compound	space group	method	formation energy [eV/atom]
Au$_{5}$Al$_{12}$Si	C2/m, #12	DFT-r2SCAN	-0.41
KCoGa$_{4}$	Pmma, #51	r2SCAN+rVV10	-0.10